{"compound": "amorphous Si₀.₉₃Y₀.₀₇O₁.₃₅₇N₀.₄₀₅", "method": "a learned potential", "density [g/cm³]": 2.641, "number density [atoms/nm³]": 73.552, "mean coordination of the cations": 4.139}